| formula | case | functional | remark | result |
|---|---|---|---|---|
| amorphous gallium-zinc oxide (1:5 Ga:Zn) | O atom (bonded to 1 Ga and 3 Zn at 1.89 to 2.01 Å), defect-free, quenched sample 5 | LAK on r2SCAN geometries | such values missed their lab check; a learned potential made the glass | NQCC C_Q for ¹⁷O 2.61 MHz |
| amorphous phase of In-Ga-Zn-O with 10:1:1 cation stoichiometry | O atom (bonded to 1 In, 1 Ga and 1 Zn at 1.82 to 2.07 Å), defect-free, quenched sample 7 | r2SCAN with semicore states | such values missed their lab check; a learned potential made the glass | NQCC C_Q for ¹⁷O 4.56 MHz |
| amorphous indium-zinc oxide (1:2 In:Zn) | O atom (bonded to 1 In and 3 Zn; 2.95 Å from the defect) at interstitial H (charge +1; as a hydroxyl; nearest metals Zn at 2.2 Å, Zn at 2.5 Å, In at 2.6 Å, In at 2.6 Å and In at 2.8 Å) | r2SCAN meta-GGA | such values missed their lab check; a learned potential made the glass | NQCC C_Q for ¹⁷O 2.29 MHz; asymmetry parameter η of the electric field gradient tensor 0.56 |
| amorphous In-Ga-Zn oxide (In:Ga:Zn = 5:1:3) | O atom (bonded to 3 In and 1 Ga; to 2 In and 1 Ga without the defect; 3.03 Å from the defect) at interstitial H (charge -1; as H on metal; nearest metals Zn at 1.7 Å, In at 1.9 Å, Zn at 2.5 Å, Ga at 2.9 Å and In at 3.2 Å) | LAK on r2SCAN geometries | such values missed their lab check; a learned potential made the glass; usually not the lowest form at this charge | NQCC C_Q for ¹⁷O 3.67 MHz |
| amorphous In-Zn oxide (In:Zn = 2:1) | O atom (bonded to 2 In and 1 Zn; 3.30 Å from the defect) at an O vacancy holding one H (charge -1; as H on metal; the missing O was bonded to 3 In and 1 Zn; nearest metals In at 1.8 Å, In at 2.3 Å, Zn at 2.7 Å, In at 3.7 Å and In at 3.8 Å) | LAK on r2SCAN geometries | such values missed their lab check; a learned potential made the glass; it may ionize in a larger cell; metals trap two of the electrons, and in HSE06 such forms are almost never as stable as charge +1 | NQCC C_Q for ¹⁷O 3.85 MHz |
| amorphous indium-zinc oxide (1:5 In:Zn) | O atom (bonded to 1 In and 3 Zn; 3.74 Å from the defect) at interstitial H (charge +1; as a hydroxyl; nearest metals Zn at 2.2 Å, Zn at 2.4 Å, Zn at 2.5 Å, Zn at 2.6 Å and Zn at 3.0 Å) | HSE06 on r2SCAN geometries | such values missed their lab check; a learned potential made the glass; includes a lasting rearrangement of the glass | NQCC C_Q for ¹⁷O -0.89 MHz |
| amorphous indium-zinc oxide (1:3 In:Zn) | O atom (bonded to 1 In and 3 Zn; 2.69 Å from the defect) at interstitial H (charge +1; as a hydroxyl; nearest metals Zn at 2.3 Å, Zn at 2.5 Å, Zn at 2.5 Å, Zn at 2.5 Å and In at 2.6 Å) | LAK on r2SCAN geometries | such values missed their lab check; a learned potential made the glass | NQCC C_Q for ¹⁷O 3.01 MHz |
| amorphous gallium-zinc oxide (1:1 Ga:Zn) | O atom (bonded to 2 Ga and 1 Zn; to 3 Ga without the defect; 3.35 Å from the defect) at an O vacancy holding one H (charge +1; as H on metal; the missing O was bonded to 1 Ga and 2 Zn; nearest metals Zn at 1.6 Å, Zn at 1.9 Å, Ga at 2.8 Å, Ga at 3.2 Å and Ga at 3.4 Å) | LAK on r2SCAN geometries | such values missed their lab check; a learned potential made the glass; includes a lasting rearrangement of the glass | NQCC C_Q for ¹⁷O 4.50 MHz |
| a-InGaZnO4 (cooling rate 3 K/ps) | O atom (bonded to 2 In and 1 Ga; 3.26 Å from the defect) at interstitial H (charge -1; as H on metal; nearest metals In at 1.8 Å, Zn at 2.5 Å, Ga at 2.9 Å, In at 3.1 Å and Ga at 3.1 Å) | r2SCAN meta-GGA | such values missed their lab check; a learned potential made the glass; usually not the lowest form at this charge; includes a lasting rearrangement of the glass | NQCC C_Q for ¹⁷O 5.01 MHz; asymmetry parameter η of the electric field gradient tensor 0.08 |
| amorphous In-Ga-Zn oxide (In:Ga:Zn = 2:3:1) | O atom (bonded to 1 In, 3 Ga and 1 Zn at 1.95 to 2.34 Å), defect-free, quenched sample 3 | LAK on r2SCAN geometries | such values missed their lab check; a learned potential made the glass | NQCC C_Q for ¹⁷O 2.15 MHz |
| amorphous In-Ga oxide (In:Ga = 3:1) | O atom (of a hydroxyl; neighbours Ga at 2.24 Å (which has 6 O), In at 2.26 Å (5 O), In at 2.28 Å (6 O); H at 0.969 Å; 0.97 Å from the defect) at interstitial H (charge -1; as a hydroxyl; nearest metals Ga at 2.4 Å, In at 2.6 Å, In at 2.7 Å, In at 2.8 Å and In at 2.9 Å) | r2SCAN meta-GGA | such values missed their lab check; a learned potential made the glass; metals trap two of the electrons, and in HSE06 such forms are almost never as stable as charge +1; includes a lasting rearrangement of the glass | NQCC C_Q for ¹⁷O -6.62 MHz; asymmetry parameter η of the electric field gradient tensor 0.31 |
| amorphous phase of In-Ga-Zn-O with 1:4:1 cation stoichiometry | O atom (bonded to 1 In, 2 Ga and 1 Zn; 3.30 Å from the defect) at interstitial H (charge +1; as a hydroxyl; nearest metals Zn at 2.4 Å, Ga at 2.6 Å, In at 2.7 Å, Ga at 2.9 Å and Ga at 3.3 Å) | LAK on r2SCAN geometries | such values missed their lab check; a learned potential made the glass | NQCC C_Q for ¹⁷O 1.63 MHz |
| amorphous indium-gallium oxide (2:1 In:Ga) | O atom (bonded to 3 In and 1 Ga at 1.89 to 2.44 Å), defect-free, quenched sample 7 | r2SCAN with semicore states | such values missed their lab check; a learned potential made the glass; the sign means little, as η is near 1 | NQCC C_Q for ¹⁷O -2.31 MHz |
| amorphous phase of In-Ga-Zn-O with 1:3:6 cation stoichiometry | O atom (bonded to 2 Ga and 1 Zn; 2.68 Å from the defect) at an O vacancy holding two H (charge +2; as one H on metal and a hydroxyl; the missing O was bonded to 2 Ga and 1 Zn; nearest metals Ga at 1.8 Å, Ga at 1.9 Å, Zn at 2.6 Å, Zn at 3.2 Å and Ga at 3.4 Å) | LAK on r2SCAN geometries | such values missed their lab check; a learned potential made the glass | NQCC C_Q for ¹⁷O 5.51 MHz |
| amorphous In-Ga oxide (In:Ga = 1:1) | O atom (bonded to 3 In and 1 Ga; 3.00 Å from the defect) at interstitial H (charge -1; as a hydroxyl; nearest metals In at 2.4 Å, Ga at 2.6 Å, In at 2.8 Å, Ga at 3.1 Å and Ga at 3.3 Å) | HSE06 on r2SCAN geometries | such values missed their lab check; a learned potential made the glass; metals trap two of the electrons, and in HSE06 such forms are almost never as stable as charge +1 | NQCC C_Q for ¹⁷O -2.47 MHz |
| amorphous phase of In-Ga-Zn-O with 2:1:2 cation stoichiometry | O atom (bonded to 1 In, 1 Ga and 2 Zn at 1.86 to 2.25 Å), defect-free, quenched sample 7 | LAK on r2SCAN geometries | such values missed their lab check; a learned potential made the glass | NQCC C_Q for ¹⁷O 1.58 MHz |
| amorphous phase of In-Ga-Zn-O with 3:2:1 cation stoichiometry | O atom (bonded to 2 In and 1 Ga; 2.32 Å from the defect) at interstitial H (charge -1; as H on metal; nearest metals Ga at 1.7 Å, Zn at 1.7 Å, Ga at 2.4 Å, In at 2.9 Å and In at 2.9 Å) | r2SCAN meta-GGA | such values missed their lab check; a learned potential made the glass; usually not the lowest form at this charge | NQCC C_Q for ¹⁷O 5.66 MHz; asymmetry parameter η of the electric field gradient tensor 0.78 |
| amorphous indium-gallium oxide (1:5 In:Ga) | O atom (bonded to 1 In and 2 Ga; 3.94 Å from the defect) at an O vacancy holding two H (charge +2; as one H on metal and a hydroxyl; the missing O was bonded to 3 Ga; nearest metals Ga at 1.9 Å, Ga at 2.2 Å, Ga at 2.3 Å, In at 3.5 Å and Ga at 3.7 Å) | HSE06 on r2SCAN geometries | such values missed their lab check; a learned potential made the glass | NQCC C_Q for ¹⁷O 4.89 MHz |
| amorphous phase of In-Ga-Zn-O with 4:1:1 cation stoichiometry | O atom (bonded to 2 In and 2 Zn; 3.82 Å from the defect) at two interstitial H from a split H2 (charge 0; as one H on metal and a hydroxyl; the metals nearest to either H are In at 1.8 Å, In at 2.6 Å, In at 2.6 Å, In at 2.6 Å and In at 2.7 Å) | r2SCAN meta-GGA | such values missed their lab check; a learned potential made the glass | NQCC C_Q for ¹⁷O 1.75 MHz; asymmetry parameter η of the electric field gradient tensor 0.51 |
| amorphous indium-zinc oxide (5:1 In:Zn) | O atom (bonded to 3 In at 2.06 to 2.18 Å), defect-free, quenched sample 3 | r2SCAN with semicore states | such values missed their lab check; a learned potential made the glass | NQCC C_Q for ¹⁷O 5.22 MHz |
| amorphous gallium-zinc oxide (2:1 Ga:Zn) | O atom (bonded to 2 Ga and 1 Zn at 1.86 to 1.97 Å), defect-free, quenched sample 6 | r2SCAN with semicore states | such values missed their lab check; a learned potential made the glass | NQCC C_Q for ¹⁷O 5.34 MHz |
| Ga2O3 (amorphous) | O atom (bonded to 3 Ga at 1.82 to 1.99 Å) (the lower in coupling of 2 such), defect-free, quenched sample 8 | LAK on r2SCAN geometries | such values missed their lab check; a learned potential made the glass | NQCC C_Q for ¹⁷O 4.77 MHz |
| amorphous gallium-zinc oxide (5:1 Ga:Zn) | O atom (bonded to 2 Ga and 1 Zn; 2.73 Å from the defect) at an O vacancy holding two H (charge +2; as one H on metal and a hydroxyl; the missing O was bonded to 3 Ga; nearest metals Ga at 1.8 Å, Ga at 1.8 Å, Ga at 2.5 Å, Ga at 3.3 Å and Ga at 3.4 Å) | HSE06 on r2SCAN geometries | such values missed their lab check; a learned potential made the glass | NQCC C_Q for ¹⁷O 5.89 MHz |
| amorphous phase of In-Ga-Zn-O with 2:1:3 cation stoichiometry | O atom (bonded to 2 Ga and 1 Zn; 2.39 Å from the defect) at interstitial H (charge +1; as a hydroxyl; nearest metals In at 2.7 Å, In at 2.8 Å, Zn at 2.8 Å, Zn at 2.8 Å and Ga at 3.1 Å) | r2SCAN meta-GGA | such values missed their lab check; a learned potential made the glass; includes a lasting rearrangement of the glass | NQCC C_Q for ¹⁷O 5.73 MHz; asymmetry parameter η of the electric field gradient tensor 0.41 |